First-principles data

Crystal	Symmetry	Method	Result
tetragonal CaIn₂La	P4/mmm	r²SCAN	reflectance (450 nm) 62 %; reflectance (550 nm) 61 %; reflectance (633 nm) 63 %; reflectance (650 nm) 63 %
wurtzite LaN	P63mc	HSE06	theoretical band gap 2.15 eV